Computed values

Task: estimate the PBEsol on r2SCAN geometries result for Na impurity in TiN (space group Fm-3m) (rich conditions defined by equilibrium with the elemental solids or by vacancy formation energies falling to zero, other intermetallic or compound phases disregarded) (remark: the same calculation in r2SCAN missed its lab check).
Answer: Ti-rich equilibrium activation enthalpy of diffusion via V_Ti, with its most stable site as the zero of energy 6.49 eV and equilibrium activation energy for diffusion by the Ti vacancy mechanism, relative to its most stable site (N-rich limit) 3.95 eV

Q: What does optB86b-vdW on r2SCAN geometries give for dissolved Ge in Ti2N (space group P42/mnm) (rich limits set by the pure elements or spontaneous vacancies, ignoring other compounds) (remark: the same calculation in r2SCAN missed its lab check; this route is in doubt)?
A: The Ti-rich equilibrium activation enthalpy of diffusion via V_Ti, with its most stable site as the zero of energy is 7.11 eV and the equilibrium activation energy for diffusion by the Ti vacancy mechanism, relative to its most stable site (N-rich limit) is 3.17 eV.

Task: estimate the PBEsol on r2SCAN geometries result for W impurity in TiSi2 (space group Fddd) (rich conditions defined by equilibrium with the elemental solids or by vacancy formation energies falling to zero, other intermetallic or compound phases disregarded) (remark: the same calculation in r2SCAN missed its lab check).
Answer: Ti-rich equilibrium activation enthalpy of diffusion via V_Ti, with its most stable site as the zero of energy 9.58 eV and equilibrium activation energy for diffusion by the Ti vacancy mechanism, relative to its most stable site (Si-rich limit) 7.57 eV

Task: estimate the RPBE on r2SCAN geometries result for dissolved Na in Ti5Si3 (space group P63/mcm) (rich limits set by the pure elements or spontaneous vacancies, ignoring other compounds) (remark: the same calculation in r2SCAN missed its lab check).
Answer: Ti-rich equilibrium activation enthalpy of diffusion via V_Ti, with its most stable site as the zero of energy 5.08 eV and equilibrium activation energy for diffusion by the Ti vacancy mechanism, relative to its most stable site (Si-rich limit) 3.88 eV